Calculated properties

A Zn atom (neighbours O at 1.97, 2.03, 2.06 and 2.16 Å; H at 1.71 Å; nearest metal In at 2.99 Å; 1.71 Å from the defect) at interstitial H (charge -1; as H on metal; nearest metals Zn at 1.7 Å, In at 1.8 Å, Zn at 2.9 Å, In at 3.2 Å and Ga at 3.3 Å) in a-InGaZnO<sub>4</sub> at a low density of 4.75 g/cm³ was studied in r2SCAN meta-GGA (remark: such values missed their lab check; a learned potential made the glass; usually not the lowest form at this charge; the sign means little, as η is near 1), where its electric quadrupole interaction constant C_Q(⁶⁷Zn) equals -14.7 MHz and its EFG tensor asymmetry equals 0.98.

Within r2SCAN + T-matrix and Boltzmann transport, Mg replacing Be in wurtzite BeO (N<sub>defect</sub> = 1E+20 cm-3, zero defect charge) (remark: this method missed its lab check) is found to have a mean phonon-defect scattering rate τ⁻¹ at a frequency of 3 THz of 1.0 ns⁻¹, a mean phonon-defect scattering rate τ⁻¹ at a frequency of 4 THz of 4.9 ns⁻¹, a mean phonon-defect scattering rate τ⁻¹ at a frequency of 6 THz of 110 ns⁻¹, a mean phonon-defect scattering rate τ⁻¹ at a frequency of 8 THz of 190 ns⁻¹, a mean phonon-defect scattering rate τ⁻¹ at a frequency of 12 THz of 73 ns⁻¹ and a mean phonon-defect scattering rate τ⁻¹ at a frequency of 16 THz of 58 ns⁻¹.

perovskite LaScO3 ((001) film at 0% biaxial strain, space group Pnma) was studied in r2SCAN+rVV10 (remark: not checked against measurements), where its average La–ligand bond length equals 2.518 angstrom, its minimum La bond distance d<sub>min</sub> equals 2.380 angstrom, its CN_eff(La) equals 6.6, its maximum La displacement from the ideal position equals 0.26 angstrom, its average Sc–ligand bond length equals 2.099 angstrom and its minimum Sc bond distance d<sub>min</sub> equals 2.090 angstrom.

antipolar o-ZrO<sub>2</sub> (Pbca) with 3.12% Ba cation substitution compensated by 1.56% vacancies on the O sublattice (lattice-matched to the polar phase's (001) plane under -3% biaxial strain, own minimum-energy orientation, cation disorder from a single Zr<sub>31</sub>BaO<sub>63</sub> SQS) was studied in DFT (PBEsol) (remark: not checked against measurements), where its energy relative to the polar o-phase (Pca2_1) film equals -78.7 meV per formula unit.

Sn in place of one Ni atom 2.1 Å below the Al/Ni-terminated NiAl(110) surface was studied in rev-vdW-DF2 (remark: metastable, as a structure with a displaced host atom lies over 1 eV lower), where its vertical position of Sn above the clean surface's outermost atoms equals -1.83 angstrom, its off-site displacement of Sn equals 0.31 angstrom, its minimum Sn–Ni interatomic distance equals 2.63 angstrom, its minimum Sn–Al interatomic distance equals 2.66 angstrom, its net Bader charge of Sn equals -0.81 e and its maximum host-atom displacement Δr<sub>max</sub> equals 0.53 angstrom.

One Ne atom in non-crystalline HfO<sub>2</sub> (energetically preferred site in one glass model, centered 2.33 Å from the nearest atom of the unperturbed network, closest approach Ne–O at 2.44 Å) was studied in r2SCAN+rVV10 (remark: not checked against measurements; a learned potential made the glass; bonds of the glass change; a structure isn't fully relaxed), where its incorporation energy E<sub>inc</sub> (free-gas reference, negative means bound) equals 0.35 eV and its solution-energy zero-point correction ΔE<sub>ZPE</sub> equals 0.04 eV.

Within r2SCAN+rVV10, the reaction MoCp2H2 → C10H11Mo* + H* (by C-H scission; MoCp2H2 = bis(cyclopentadienyl)dihydridomolybdenum) on clean Mo(110) (1.12 nm² supercell) is found to have an atoms-in-molecules (AIM) charge of the reacting C atom at the transition state of -0.46 e and an atoms-in-molecules (AIM) charge of the reacting H atom at the transition state of -0.20 e.

Within CCSD(T)//ωB97X-D3(BJ), electron-impact ion-pair formation from gas-phase NbOCl<sub>3</sub> giving NbOCl<sub>2</sub>⁺ and Cl⁻ (remark: not checked against measurements; some of this molecule's thresholds have a large triples correction) is found to have a reaction threshold energy from thermochemistry at 0 K of 9.60 eV.

Within DFT (PBEsol), the 180° domain wall on (100) in polar orthorhombic (Pca21) Hf0.5Zr0.5O2 (with the tetragonal pattern kept and the polar layers shifted by half a cell, cations ordered in planes that alternate along c) (remark: not checked against measurements) is found to have a ΔP across the domain wall with O confined to its cation tetrahedron of 108.8 μC/cm2.

a free-standing (001) film of 4 cation layers cut from polar orthorhombic (Pca21) ZrO2 (polar axis c, 1×2 cell, with 1 × (O²⁻ added on the positive face and O²⁻ taken off on the negative face) per 53 Å² cell) was studied in r2SCAN+rVV10 (remark: not checked against measurements; it may have no barrier to the lower form; only metastable; the k-mesh can miss a band edge), where its IE (positive polar face) equals 6.46 eV, its ionization potential (IP) of the negative polar face equals 7.32 eV, its χ (P⁺ surface) equals 3.22 eV, its χ (P⁻ surface) equals 4.09 eV and its calculated VBM–CBM gap (counting any surface states) equals 3.24 eV.

a Ga dangling bond (backed by three N) with added F near the interface of SiO2 on the polar faces of GaN (distance from interface 1 0.7 Å, within GaN, (0001) Ga-face in contact with SiO<sub>2</sub>) was studied in HSE06 hybrid DFT (remark: one site in one model), where its spin-only total magnetic moment of the supercell, charge state 0 equals 0.00 μ_B, its distance from the F atom to its nearest bonded neighbor, Ga, in the 0 charge state equals 1.76 angstrom and its IAO atomic charge of F for the defect in charge state 0 equals -0.53 e.

Within DD-PBE0 on r2SCAN geometries, an extra Mg atom in amorphous SiO2 with one OH group to six Si (charge +1, Fermi level at mid-gap, mean over cells' lowest sites) (remark: not checked against measurements; the glass is a bond-switching model) is found to have a solution energy (atomic Mg reference) of -1.96 eV.